Simulation summary

Compound; Case; Theory; Remark; E_vert(0 → -1) − E_V in 4H-SiC [eV]; Franck-Condon relaxation energy in charge state -1 after the vertical transition from 0 [eV]; E_vert(-1 → 0) − E_V in 4H-SiC [eV]; Franck-Condon relaxation energy in charge state 0 after the vertical transition from -1 [eV]; 1D configuration coordinate offset ΔQ, charge states 0/-1 [amu^½ Å]
H interstitial defect in the vicinity of the nitrided SiO2/4H-SiC{0001} polar-face interface; 4.7 Å into the 4H-SiC from interface 2, the C face, (000-1), of 4H-SiC against nitrided SiO2, bonded to 1 C at charge +1, bonded to 4 Si at charge -1; hybrid DFT (HSE06); "one site in one model; a metastable level; its depth differs with its charge; this method missed its lab check; includes rebonding"; 2.00; 0.72; 0.61; 0.68; 4.1